Q: What does DFT-PBE give for HfPdSi(001) (Pnma) (11.4 Å film)?
A: The mean distance to the nearest neighbour is 2.579 Å, the distance between the film's outermost nuclei is 9.987 Å and the shortest distance between two atoms is 2.472 Å.

Q: What does DFT-PBEsol give for TiPtNiAl₃(010) (Amm2) (7.8 Å film)?
A: The mean distance to the nearest neighbour is 2.582 Å, the distance between the film's outermost nuclei is 6.102 Å and the shortest distance between two atoms is 2.443 Å.